Relaxed structures from a DFT study of these cases:
- (cyclopentadienyl)tris(dimethylamido)hafnium adsorbed on a full inhibitor layer of butanoic acid (bound by nPrCOOH → C4H7O2* + ½ H2; 6.1 per nm²) on bare Cu(111)
- the reaction HfCp(NMe2)3 → Hf(C5H5)(NMe2)2* + NMe2* (HfCp(NMe2)3 = (cyclopentadienyl)tris(dimethylamido)hafnium) at a full inhibitor layer of butanoic acid (bound by nPrCOOH → C4H7O2* + ½ H2; 6.1 per nm²) on bare Cu(111)
- the reaction HfCp(NMe2)3 → C11H22HfN3* + H* (by C-H scission; HfCp(NMe2)3 = (cyclopentadienyl)tris(dimethylamido)hafnium) at a full inhibitor layer of butanoic acid (bound by nPrCOOH → C4H7O2* + ½ H2; 6.1 per nm²) on bare Cu(111)
- the reaction [C4H7O2]* + HfCp(NMe2)3 → NMe2* + [C4H7O2]Hf(C5H5)(NMe2)2* (HfCp(NMe2)3 = (cyclopentadienyl)tris(dimethylamido)hafnium) at a full inhibitor layer of butanoic acid (bound by nPrCOOH → C4H7O2* + ½ H2; 6.1 per nm²) on bare Cu(111)
- (cyclopentadienyl)tris(dimethylamido)hafnium adsorbed on a full inhibitor layer of butanoic acid (bound by nPrCOOH → C4H7O2* + ½ H2; 6.1 per nm²), less one molecule per cell, on bare Cu(111)
- the reaction HfCp(NMe2)3 → C11H22HfN3* + H* (by C-H scission; HfCp(NMe2)3 = (cyclopentadienyl)tris(dimethylamido)hafnium) at a full inhibitor layer of butanoic acid (bound by nPrCOOH → C4H7O2* + ½ H2; 6.1 per nm²), less one molecule per cell, on bare Cu(111)
- the reaction HfCp(NMe2)3 → Hf(C5H5)(NMe2)2* + NMe2* (HfCp(NMe2)3 = (cyclopentadienyl)tris(dimethylamido)hafnium) at a full inhibitor layer of butanoic acid (bound by nPrCOOH → C4H7O2* + ½ H2; 6.1 per nm²), less one molecule per cell, on bare Cu(111)
- the reaction [C4H7O2]* + HfCp(NMe2)3 → NMe2* + [C4H7O2]Hf(C5H5)(NMe2)2* (HfCp(NMe2)3 = (cyclopentadienyl)tris(dimethylamido)hafnium) at a full inhibitor layer of butanoic acid (bound by nPrCOOH → C4H7O2* + ½ H2; 6.1 per nm²), less one molecule per cell, on bare Cu(111)

They can include metastable forms and reference structures, such as a clean host or a free molecule. Learned potentials proposed many of the starting structures, and made any amorphous part.

A slab (C43Cu108H79HfN3O16), relaxed in r2SCAN+rVV10 with the first 54 atoms held:
250
Lattice="13.0813 0 0 -6.5407 11.3288 0 0 0 32.5" pbc="T T F"
Cu 2.907 0 6
Cu 7.267 0 6
Cu 11.628 0 6
Cu 0.727 1.259 6
Cu 5.087 1.259 6
Cu 9.448 1.259 6
Cu -1.454 2.518 6
Cu 2.907 2.518 6
Cu 7.267 2.518 6
Cu 0.727 3.776 6
Cu 5.087 3.776 6
Cu 9.448 3.776 6
Cu -1.454 5.035 6
Cu 2.907 5.035 6
Cu 7.267 5.035 6
Cu -3.634 6.294 6
Cu 0.727 6.294 6
Cu 5.087 6.294 6
Cu -1.454 7.553 6
Cu 2.907 7.553 6
Cu 7.267 7.553 6
Cu -3.634 8.811 6
Cu 0.727 8.811 6
Cu 5.087 8.811 6
Cu -5.814 10.07 6
Cu -1.453 10.07 6
Cu 2.907 10.07 6
Cu 1.454 0 8.056
Cu 5.814 0 8.056
Cu 10.174 0 8.056
Cu -0.727 1.259 8.056
Cu 3.634 1.259 8.056
Cu 7.994 1.259 8.056
Cu 1.454 2.518 8.056
Cu 5.814 2.518 8.056
Cu 10.174 2.518 8.056
Cu -0.727 3.776 8.056
Cu 3.634 3.776 8.056
Cu 7.994 3.776 8.056
Cu -2.907 5.035 8.056
Cu 1.454 5.035 8.056
Cu 5.814 5.035 8.056
Cu -0.727 6.294 8.056
Cu 3.634 6.294 8.056
Cu 7.994 6.294 8.056
Cu -2.907 7.553 8.056
Cu 1.454 7.553 8.056
Cu 5.814 7.553 8.056
Cu -5.087 8.811 8.056
Cu -0.727 8.811 8.056
Cu 3.634 8.811 8.056
Cu -2.907 10.07 8.056
Cu 1.454 10.07 8.056
Cu 5.814 10.07 8.056
Cu -0.013 2.507 10.033
Cu 6.513 1.229 10.116
Cu 10.864 1.246 10.108
Cu 2.168 1.26 10.09
Cu 8.717 2.511 10.099
Cu 2.174 3.76 10.12
Cu 6.52 3.78 10.117
Cu 10.892 3.754 10.082
Cu -0.017 5.026 10.114
Cu 4.343 4.993 10.117
Cu 8.693 5.031 10.148
Cu -2.202 6.278 10.108
Cu 2.174 6.288 10.149
Cu 6.541 6.27 10.102
Cu 0.005 7.518 10.096
Cu 4.341 7.534 10.116
Cu -2.207 8.793 10.078
Cu 2.193 8.791 10.111
Cu 6.537 8.807 10.092
Cu -4.381 10.046 10.122
Cu 4.358 10.038 10.098
Cu 0.008 10.055 10.087
Cu -2.176 11.304 10.087
Cu 2.175 11.311 10.129
Cu 6.54 11.314 10.094
Cu 4.352 2.502 10.153
Cu 8.716 7.546 10.153
Cu 0.689 1.273 12.122
Cu 7.259 2.497 12.051
Cu 11.653 2.46 12.107
Cu 0.667 3.731 12.095
Cu 9.439 3.756 12.115
Cu -1.502 5.005 12.114
Cu 2.903 5.001 12.14
Cu 5.065 6.24 12.062
Cu -1.454 7.514 12.069
Cu 7.243 7.535 12.105
Cu 0.772 8.765 12.063
Cu 5.118 8.796 12.115
Cu -1.448 10.03 12.059
Cu 2.939 10.052 12.14
Cu -3.649 11.324 12.05
Cu 0.727 11.29 12.143
Cu 5.069 11.321 12.077
Cu 5.07 1.199 12.187
Cu 9.446 1.279 12.195
Cu 2.866 2.493 12.172
Cu 5.102 3.725 12.218
Cu 7.251 5.025 12.242
Cu 0.686 6.236 12.199
Cu -3.656 6.349 12.195
Cu 2.906 7.533 12.234
Cu -3.672 8.856 12.212
Cu -5.837 10.152 12.187
H -0.029 2.514 13.104
O -1.105 8.793 13.717
O 6.034 8.114 13.849
O 10.507 4.208 13.854
O 4.378 0.665 14.018
O 7.33 0.022 14.105
O 9.02 1.508 14.14
O 2.655 2.1 14.119
O 2.773 4.971 14.076
O 3.383 10.011 14.066
O 5.351 3.536 14.189
O 0.678 5.777 14.153
O -3.438 6.238 14.207
O 2.973 7.812 14.241
O -3.261 9.034 14.235
O 7.119 10.032 14.246
O 7.099 4.943 14.26
C 3.443 1.267 14.632
C 10.044 5.126 14.615
C -2.076 8.825 14.559
C 6.767 8.882 14.581
C 8.152 0.774 14.691
C 1.719 5.278 14.681
C 3.296 8.929 14.713
C 6.253 4.175 14.796
H 8.01 7.527 15.506
H 0.055 7.397 15.71
H 0.348 9.102 15.825
C 7.252 8.244 15.85
C -1.721 8.559 16
C 3.292 0.957 16.1
H -1.241 3.668 16.082
C 10.041 4.825 16.089
H 1.182 0.57 16.222
C 8.067 0.81 16.202
H 5.988 1.249 16.153
H 9.412 3.942 16.245
C 1.676 4.986 16.162
C 3.635 9.046 16.183
H 4.529 9.677 16.242
H 3.258 3.569 16.291
C 6.384 3.912 16.287
H 0.912 4.214 16.299
H -0.985 5.386 16.271
H 4.525 7.122 16.341
H 6.439 7.643 16.254
H -2.335 7.705 16.311
C -0.246 8.293 16.258
H -2.93 11.253 16.256
H 7.204 3.193 16.366
H 3.785 5.206 16.447
H -4.424 9.723 16.443
H -0.207 10.907 16.395
H 8.476 1.768 16.535
H 1.619 2.238 16.503
H 8.752 0.047 16.584
H 4.035 1.575 16.619
H 5.485 3.402 16.634
C -1.625 4.559 16.589
H 9.594 5.665 16.624
H -2.079 9.407 16.596
C 6.649 0.575 16.699
C 1.923 1.211 16.708
C 2.994 4.522 16.749
H 7.494 5.69 16.685
H 1.288 5.869 16.68
H 2.827 9.615 16.656
H 2.889 7.193 16.925
C 3.831 7.74 16.915
C -5.24 9.162 16.898
C 6.716 5.103 17.169
H 7.094 9.902 17.211
H 5.841 5.753 17.252
C 0.033 8.153 17.748
H -4.045 7.595 17.803
H 11.799 1.204 17.861
H 4.234 11.089 17.936
H 1.097 8.001 17.951
C -1.563 4.398 18.099
C -4.75 8.374 18.106
C 6.478 0.753 18.199
C 1.981 0.956 18.208
H -0.507 7.302 18.175
C 2.924 4.417 18.265
C 4.33 7.957 18.336
H 5.275 8.51 18.337
H -0.284 9.048 18.293
H 10.898 3.561 18.437
H -0.538 4.218 18.438
H -4.345 11.232 18.409
C 11.454 0.393 18.512
H 5.448 0.543 18.502
H 9.227 1.631 18.469
H 6.714 1.773 18.512
H 8.071 4.063 18.505
H 2.123 3.74 18.578
C 7.167 4.678 18.56
H -1.928 5.296 18.607
H 7.503 7.874 18.618
H 1.051 1.213 18.72
H 2.782 1.542 18.667
H 3.86 4.044 18.692
H 2.716 5.392 18.715
H 7.133 0.078 18.759
H -4.24 9.01 18.834
H 5.779 11.13 18.808
H 4.492 7.013 18.861
H 3.606 8.543 18.914
H 6.396 4.09 19.067
H 7.394 5.542 19.189
C 9.638 1.559 19.468
N 10.779 0.93 19.69
H 9.103 2.004 20.3
H -4.761 10.611 20.463
H 6.849 9.708 20.811
H -0.908 2.963 20.868
H 2.334 10.135 20.872
H 2.026 1.579 21.221
H 4.617 8.761 21.157
C -5.527 10.433 21.227
H -2.268 4.014 21.251
N 0.354 0.344 21.594
Hf 11.415 0.522 21.697
C -1.494 3.376 21.699
C 2.992 10.174 21.727
C 4.206 9.457 21.876
C 1.334 1.321 22.034
H -5.029 9.966 22.09
H -0.822 4.015 22.288
H 0.851 2.237 22.374
N 11.001 2.319 22.517
H 1.936 0.93 22.867
C 2.813 10.97 22.878
H 8.531 0.318 23.054
C 4.775 9.809 23.122
H 9.417 3.512 23.231
H 5.707 9.439 23.522
C 10.232 2.875 23.604
C 3.919 10.754 23.739
H 9.795 2.086 24.214
H 10.857 3.502 24.255
H 4.082 11.219 24.699

A slab (C43Cu108H79HfN3O16), relaxed in r2SCAN+rVV10 with the first 54 atoms held:
250
Lattice="13.0813 0 0 -6.5407 11.3288 0 0 0 32.5" pbc="T T F"
Cu 2.907 0 6
Cu 7.267 0 6
Cu 11.628 0 6
Cu 0.727 1.259 6
Cu 5.087 1.259 6
Cu 9.448 1.259 6
Cu -1.454 2.518 6
Cu 2.907 2.518 6
Cu 7.267 2.518 6
Cu 0.727 3.776 6
Cu 5.087 3.776 6
Cu 9.448 3.776 6
Cu -1.454 5.035 6
Cu 2.907 5.035 6
Cu 7.267 5.035 6
Cu -3.634 6.294 6
Cu 0.727 6.294 6
Cu 5.087 6.294 6
Cu -1.454 7.553 6
Cu 2.907 7.553 6
Cu 7.267 7.553 6
Cu -3.634 8.811 6
Cu 0.727 8.811 6
Cu 5.087 8.811 6
Cu -5.814 10.07 6
Cu -1.453 10.07 6
Cu 2.907 10.07 6
Cu 1.454 0 8.056
Cu 5.814 0 8.056
Cu 10.174 0 8.056
Cu -0.727 1.259 8.056
Cu 3.634 1.259 8.056
Cu 7.994 1.259 8.056
Cu 1.454 2.518 8.056
Cu 5.814 2.518 8.056
Cu 10.174 2.518 8.056
Cu -0.727 3.776 8.056
Cu 3.634 3.776 8.056
Cu 7.994 3.776 8.056
Cu -2.907 5.035 8.056
Cu 1.454 5.035 8.056
Cu 5.814 5.035 8.056
Cu -0.727 6.294 8.056
Cu 3.634 6.294 8.056
Cu 7.994 6.294 8.056
Cu -2.907 7.553 8.056
Cu 1.454 7.553 8.056
Cu 5.814 7.553 8.056
Cu -5.087 8.811 8.056
Cu -0.727 8.811 8.056
Cu 3.634 8.811 8.056
Cu -2.907 10.07 8.056
Cu 1.454 10.07 8.056
Cu 5.814 10.07 8.056
Cu -0.012 2.501 10.031
Cu 2.177 1.237 10.122
Cu 6.542 1.228 10.095
Cu 10.881 1.24 10.101
Cu 4.358 2.501 10.102
Cu 8.705 2.49 10.098
Cu 2.165 3.75 10.1
Cu -2.173 3.772 10.089
Cu 6.534 3.77 10.104
Cu -0.013 5.021 10.114
Cu 4.322 5.019 10.071
Cu 8.701 5.052 10.128
Cu 2.17 6.303 10.087
Cu 6.533 6.267 10.109
Cu -0.02 7.528 10.101
Cu 4.358 7.528 10.108
Cu -2.205 8.796 10.1
Cu 2.2 8.807 10.101
Cu 6.561 8.804 10.09
Cu 4.369 10.039 10.098
Cu -0.012 10.066 10.095
Cu -2.19 11.309 10.141
Cu 2.165 11.319 10.146
Cu 6.525 11.308 10.11
Cu -2.193 6.282 10.153
Cu 8.724 7.533 10.158
Cu -4.365 10.073 10.163
Cu 9.448 3.753 12.038
Cu 0.77 8.784 12.047
Cu 5.109 1.235 12.113
Cu 0.675 1.267 12.1
Cu 2.903 2.529 12.136
Cu 7.258 2.509 12.101
Cu 11.63 2.49 12.11
Cu 0.678 3.699 12.098
Cu 5.036 3.79 12.077
Cu 2.798 5.032 12.091
Cu 5.035 6.232 12.078
Cu 0.706 6.28 12.128
Cu 7.252 7.501 12.112
Cu -1.432 7.554 12.147
Cu 5.123 8.751 12.096
Cu -1.443 10.033 12.125
Cu 2.925 10.058 12.144
Cu 5.054 11.302 12.123
Cu 2.926 0.025 12.229
Cu 9.429 1.317 12.182
Cu -1.453 5.017 12.174
Cu 7.305 4.99 12.221
Cu 2.918 7.578 12.161
Cu -3.688 8.795 12.163
Cu -5.836 10.132 12.173
Cu 0.734 11.245 12.204
Cu 9.461 6.266 12.269
H -0.035 2.452 13.098
O 6.027 1.95 13.819
O 4.835 5.008 13.767
O 6.088 8.02 13.831
O 1.603 5.673 13.92
O -1.358 8.728 13.896
O 3.985 10.624 13.878
O 2.932 2.579 14.099
O -1.551 4.724 14.13
O -3.578 8.804 14.148
O 3.112 0.339 14.21
O 9.664 1.331 14.218
O 2.897 7.484 14.167
O 6.958 10.052 14.187
O 7.053 0.016 14.282
O 7.013 4.902 14.271
O -3.415 5.964 14.263
C 10.122 0.244 14.637
C 6.602 1.128 14.623
C 5.818 4.993 14.6
C 2.19 6.556 14.629
C -2.419 8.824 14.608
C 6.623 8.918 14.582
C 2.93 1.48 14.719
C -2.584 5.14 14.731
H 0.588 0.811 15.735
H 0.704 2.558 15.735
H 7.685 7.731 15.895
H 3.991 9.209 15.929
C 6.776 1.649 16.025
H 7.744 2.171 16.003
H 9.259 4.045 16.027
C 5.395 5.14 16.038
C 6.895 8.487 15.996
C 10.254 0 16.119
C 10.226 4.555 16.102
H 0.225 5.286 16.081
H 4.871 6.103 16.067
C 1.987 6.508 16.126
C -2.241 9.012 16.091
H -0.122 9.266 16.101
C 2.556 1.552 16.179
H 6.014 2.413 16.191
H 4.616 4.389 16.224
H 2.343 9.679 16.182
C 1.027 1.66 16.268
H -2.089 3.805 16.315
H -0.641 7.612 16.309
H -2.455 10.073 16.276
H 11.301 0.212 16.373
H 1.698 4.404 16.359
H 1.507 7.455 16.395
H 6.012 7.963 16.375
C 3.366 9.894 16.506
H -4.901 10.112 16.482
H 3.017 2.435 16.634
C 1.174 5.326 16.624
H 2.971 6.543 16.603
H -3.03 8.45 16.597
C -0.863 8.642 16.607
H 2.902 0.658 16.705
H 9.642 0.731 16.654
H 7.245 5.844 16.85
C 7.325 9.598 16.928
H 0.896 11.129 16.894
H 9.399 6.334 16.962
H 6.525 10.34 16.994
C 6.754 0.617 17.135
H 6.988 4.138 17.081
C 6.481 5.105 17.096
H 5.753 0.177 17.183
C -2.915 5.596 17.214
H -1.963 6.134 17.257
C 0.555 1.698 17.712
H -0.532 1.8 17.778
C 3.519 9.643 17.999
C 0.937 5.402 18.127
C -0.76 8.783 18.119
H 1 2.545 18.239
H 0.844 0.79 18.25
H -4.614 8.345 18.287
H 3.255 8.614 18.259
C 7.659 9.084 18.318
H 4.552 9.808 18.321
H 0.455 6.343 18.402
H -1.082 9.776 18.444
C 7.117 1.232 18.48
H 8.139 1.622 18.466
H 0.293 4.593 18.475
C 5.906 5.374 18.48
H 5.411 6.35 18.516
H 0.265 8.643 18.472
H 8.927 4.425 18.553
C 9.875 4.968 18.57
H -1.391 8.048 18.629
H 2.877 10.31 18.584
H 6.454 2.068 18.723
H 5.158 4.621 18.75
H 1.88 5.345 18.682
H -2.423 4.255 18.844
H 6.793 8.606 18.786
H 3.452 1.627 19.03
H -5.107 9.899 18.978
H 6.682 5.365 19.249
H 7.048 0.501 19.29
H -3.262 5.721 19.361
H 4.107 0.165 19.773
H 11.759 0.244 19.82
C 3.762 1.177 19.983
H -2.877 9.305 20.051
H 1.874 3.012 20.226
H 4.619 1.761 20.351
H -0.097 1.275 20.561
C 12.251 0.495 20.765
N 2.674 1.185 20.943
H 8.065 8.017 20.983
H 4.576 9.583 20.998
C -3.177 9.254 21.087
C 2.242 2.561 21.157
N 6.358 10.639 21.339
C 5.579 9.567 21.412
H 11.5 0.887 21.458
H 3.077 3.185 21.511
C -4.304 8.566 21.582
H 1.444 2.616 21.9
H 5.957 8.66 21.861
Hf -4.735 11.024 22.038
H -1.638 10.486 22.123
C -2.525 9.873 22.18
C -4.347 8.744 22.985
C -3.246 9.554 23.358
N 1.224 0.698 23.711
H 7.981 8.355 23.656
H 3.079 1.681 23.839
H 5.862 11.168 23.944
C 2.169 1.53 24.428
H -3.005 9.877 24.36
C 0.026 0.47 24.49
H 1.747 2.523 24.644
H -0.481 1.418 24.726
H 2.462 1.084 25.391
H -6.293 11.307 25.45

A slab (C32Cu108H56O16), relaxed in r2SCAN+rVV10 with the first 54 atoms held:
212
Lattice="13.0813 0 0 -6.5407 11.3288 0 0 0 27.5" pbc="T T F"
Cu 2.907 0 6
Cu 7.267 0 6
Cu 11.628 0 6
Cu 0.727 1.259 6
Cu 5.087 1.259 6
Cu 9.448 1.259 6
Cu -1.454 2.518 6
Cu 2.907 2.518 6
Cu 7.267 2.518 6
Cu 0.727 3.776 6
Cu 5.087 3.776 6
Cu 9.448 3.776 6
Cu -1.454 5.035 6
Cu 2.907 5.035 6
Cu 7.267 5.035 6
Cu -3.634 6.294 6
Cu 0.727 6.294 6
Cu 5.087 6.294 6
Cu -1.454 7.553 6
Cu 2.907 7.553 6
Cu 7.267 7.553 6
Cu -3.634 8.811 6
Cu 0.727 8.811 6
Cu 5.087 8.811 6
Cu -5.814 10.07 6
Cu -1.453 10.07 6
Cu 2.907 10.07 6
Cu 1.454 0 8.055
Cu 5.814 0 8.055
Cu 10.174 0 8.055
Cu -0.727 1.259 8.055
Cu 3.634 1.259 8.055
Cu 7.994 1.259 8.055
Cu 1.454 2.518 8.055
Cu 5.814 2.518 8.055
Cu 10.174 2.518 8.055
Cu -0.727 3.776 8.055
Cu 3.634 3.776 8.055
Cu 7.994 3.776 8.055
Cu -2.907 5.035 8.055
Cu 1.454 5.035 8.055
Cu 5.814 5.035 8.055
Cu -0.727 6.294 8.055
Cu 3.634 6.294 8.055
Cu 7.994 6.294 8.055
Cu -2.907 7.553 8.055
Cu 1.454 7.553 8.055
Cu 5.814 7.553 8.055
Cu -5.087 8.811 8.055
Cu -0.727 8.811 8.055
Cu 3.634 8.811 8.055
Cu -2.907 10.07 8.055
Cu 1.454 10.07 8.055
Cu 5.814 10.07 8.055
Cu 2.187 1.232 10.11
Cu 6.536 1.227 10.095
Cu 10.871 1.231 10.094
Cu -0.016 2.497 10.055
Cu 4.353 2.497 10.109
Cu 8.7 2.487 10.101
Cu 2.177 3.751 10.091
Cu 6.529 3.767 10.104
Cu 10.896 3.774 10.073
Cu -0.016 5.032 10.098
Cu 4.321 5.02 10.072
Cu 8.697 5.048 10.126
Cu 2.171 6.302 10.088
Cu 6.532 6.266 10.108
Cu -0.019 7.528 10.102
Cu 4.358 7.53 10.11
Cu -2.206 8.792 10.099
Cu 2.2 8.807 10.103
Cu 6.562 8.803 10.096
Cu 4.369 10.039 10.106
Cu -0.015 10.064 10.098
Cu -2.192 11.303 10.145
Cu 2.162 11.317 10.149
Cu 6.521 11.296 10.105
Cu -2.196 6.28 10.156
Cu 8.724 7.527 10.155
Cu -4.367 10.069 10.167
Cu 9.441 3.752 12.037
Cu 0.773 8.785 12.05
Cu 11.61 0 12.137
Cu 5.096 1.235 12.114
Cu 0.679 1.265 12.065
Cu 2.862 2.522 12.148
Cu 7.248 2.505 12.103
Cu 11.625 2.492 12.072
Cu 0.682 3.706 12.051
Cu 5.017 3.78 12.078
Cu 2.799 5.03 12.099
Cu 5.034 6.232 12.08
Cu 0.705 6.281 12.128
Cu -1.431 7.542 12.149
Cu 7.255 7.496 12.115
Cu 5.126 8.76 12.101
Cu -1.446 10.023 12.133
Cu 2.932 10.064 12.148
Cu 2.922 0.018 12.236
Cu 9.426 1.317 12.188
Cu -1.436 4.988 12.16
Cu 7.299 4.988 12.214
Cu 2.92 7.581 12.161
Cu -3.69 8.786 12.155
Cu -5.839 10.137 12.191
Cu 0.729 11.244 12.201
Cu -3.609 6.252 12.273
O 6.026 1.948 13.811
O 4.831 4.998 13.755
O 6.094 8.019 13.815
O 1.612 5.659 13.9
O -1.367 8.723 13.89
O 3.979 10.631 13.877
O 2.859 2.543 14.111
O -1.557 4.591 14.091
O -3.59 8.755 14.13
O 3.131 0.313 14.211
O 9.643 1.332 14.212
O 7.011 4.902 14.248
O 2.895 7.475 14.16
O 6.969 10.04 14.207
O 7.043 0.006 14.258
O -3.374 5.897 14.253
C 10.107 0.249 14.637
C 6.582 1.11 14.615
C 5.818 4.98 14.587
C 2.192 6.543 14.619
C -2.434 8.783 14.602
C 6.627 8.905 14.588
C 2.911 1.444 14.731
C -2.569 5.039 14.709
H 0.584 0.766 15.808
H 0.709 2.515 15.806
H 7.658 7.678 15.885
C 6.711 1.597 16.031
H 7.664 2.144 16.042
H 9.272 3.944 15.998
C 5.404 5.106 16.027
H 0.222 5.261 16.043
C 6.879 8.445 15.996
H 4.018 9.224 15.98
C 10.231 0.012 16.119
C 10.238 4.455 16.077
H 4.883 6.069 16.076
C 1.978 6.486 16.112
C -2.277 8.939 16.087
H -0.159 9.2 16.145
H 2.35 9.666 16.146
C 2.567 1.501 16.198
H 5.927 2.338 16.199
H 4.623 4.356 16.204
C 1.04 1.614 16.33
H -2.079 3.704 16.291
H 1.694 4.38 16.331
H -0.678 7.543 16.335
H -2.501 9.995 16.288
H 11.273 0.236 16.384
H 1.496 7.431 16.384
H 5.987 7.92 16.351
C 3.353 9.906 16.514
H 9.608 0.739 16.646
C 1.165 5.299 16.597
H 2.959 6.522 16.596
H -3.072 8.367 16.57
C -0.909 8.571 16.63
H -4.907 10.043 16.55
H 2.924 0.603 16.707
H 3.039 2.378 16.652
H 7.267 5.783 16.83
H 9.411 6.234 16.935
H 0.888 11.094 16.891
H 6.994 4.077 17.045
C 7.316 9.516 16.973
H 5.718 0.049 17.113
C 6.695 0.54 17.118
C 6.498 5.049 17.075
H 6.519 10.259 17.072
C -2.908 5.493 17.191
H -1.955 6.027 17.244
C 0.606 1.651 17.787
H -0.473 1.799 17.881
C 3.438 9.689 18.017
C 0.91 5.363 18.096
C -0.849 8.713 18.146
H 0.862 0.722 18.301
H 1.101 2.466 18.32
H -4.648 8.172 18.263
H 3.191 8.658 18.283
C 7.65 8.932 18.339
H 0.267 4.547 18.428
H 0.421 6.299 18.372
H 4.445 9.898 18.39
C 6.964 1.147 18.488
H 7.953 1.613 18.521
H 8.922 4.316 18.512
C 9.869 4.859 18.54
C 5.938 5.309 18.467
H 5.446 6.284 18.513
H 0.166 8.58 18.525
H -1.192 9.7 18.464
H -1.491 7.975 18.637
H 2.747 10.344 18.555
H 6.229 1.922 18.728
H 5.194 4.554 18.739
H 1.845 5.303 18.662
H 10.65 4.147 18.822
H 6.776 8.452 18.788
H -5.08 9.699 19.032
H 6.721 5.296 19.227
H 6.924 0.393 19.276
H 9.803 5.609 19.331
